Calculated properties

| crystal | method | remark | energy relative to the P213 structure [meV/atom] |
|---|---|---|---|
| fluorite-type silicon(IV) oxide | PBEsol | doubtful: it includes the strain energy of another functional's geometry | 1080 |